1. SiWO5 in C2/c, No. 15, Ge-for-Si substitution, 1/4 substitution: HSE calculated largest energy gap near the Fermi level 3.888 eV, calculated energy gap between occupied and unoccupied states 3.888 eV